Compound & System & Theory & Remark & Effective coordination number of Sb & Largest deviation of Sb from its ideal lattice site [Å] & Largest deviation of O from its ideal lattice site [Å] & Largest deviation of N from its ideal lattice site [Å] \\
\hline
rutile-type TiO$_2$ with 1 Sb on the Ti sublattice and 1 N on the O sublattice per 16-formula-unit cell & energetically lowest arrangement found, zero-stress geometry, Fmm2 (No. 42) & r2SCAN+rVV10 & not checked against measurements & 6 & 0.00 & 0.05 & 0.01 \\